Computed values

According to PBEsol ΔSCF on r²SCAN+rVV10 geometries, a C atom (in a molecule with no bond to the surface; bonded to H and 2 C; one of 5 alike) of intact adsorbed aniline on a-SiO2 (4.1 Si-CH3/nm²) (coverage 0.69 per nm²) (remark: not checked against measurements; one small patch, and a learned potential made the glass) has a core-level C 1s binding-energy shift (relative to C bonded to H and 2 C in gaseous aniline, a mean over 5 such atoms) of -1.24 eV. According to r²SCAN ΔSCF on r²SCAN+rVV10 geometries, a C atom (bonded to 2 C and Si) of intact adsorbed SiPh(OMe)3 on amorphous Al2O3 surface with OH at an areal density of 7.2 nm⁻² (coverage 0.45 per nm²) (remark: not checked against measurements; one small patch, and a learned potential made the glass; the surface is metastable, as it has a lower form) has a core-level C 1s binding-energy shift (relative to C bonded to 2 C and Si in gaseous SiPh(OMe)3) of 0.18 eV, an initial-state part of the C 1s shift (relative to C bonded to 2 C and Si in gaseous SiPh(OMe)3) of 0.88 eV and a final-state (screening) part of the C 1s shift (relative to C bonded to 2 C and Si in gaseous SiPh(OMe)3) of -0.70 eV. According to PBEsol ΔSCF on HSE06 geometries, a C atom (bonded to 1 O at 1.43 Å and 3 Si at 1.90 to 1.95 Å; 3.0 Å from the defect's centre; 0.8 Å into the 4H-SiC from the interface at the C face (000-1) of 4H-SiC) at interstitial H (charge +1; at the interface at the C face (000-1) of 4H-SiC) in a stack of nitrogen-containing SiO2 on the ±(0001) surfaces of 4H-SiC (remark: atoms' shifts narrowly missed their lab check; one small model of the interface) has a core-level C 1s binding-energy shift (relative to the mean line inside the 4H-SiC without the defect) of 2.70 eV, an initial-state part of the C 1s shift (relative to the mean line inside the 4H-SiC without the defect) of 2.48 eV and a final-state (screening) part of the C 1s shift (relative to the mean line inside the 4H-SiC without the defect) of 0.22 eV. At the PBEsol ΔSCF on r²SCAN+rVV10 geometries level, a C atom (in C2H6N; bonded to 3 H and N; one of 2 alike) of the adsorbed product of the step Ti(NMe2)4 → Ti(NMe2)3* + NMe2* on adsorbate-free Si(100) with buckled Si-Si dimers in a p(2×2) arrangement (coverage 0.85 per nm²) (remark: not checked against measurements; the product may have lower forms) shows a core-level C 1s binding-energy shift (relative to C bonded to 3 H and N in gaseous Ti(NMe2)4, a mean over 8 such atoms) of -0.35 eV.